DFT results

Sc₃ZrAu₄ (space group Im3̄m, #229), gap: HSE06, wavelength: 248, period: 100, width: 30, height: 150; Meep, on r²SCAN; ER of the wire-grid polarizer (WGP) at 248 nm: 44.2 dB; pass-axis transmittance of the wire grid at 248 nm: 43 %
TiNbO₃N (space group C2/m, #12); Meep, on r²SCAN+U with the gap of HSE06; ER of the wire-grid polarizer (WGP) at 248 nm: 50.7 dB; pass-axis transmittance of the wire grid at 248 nm: 40 %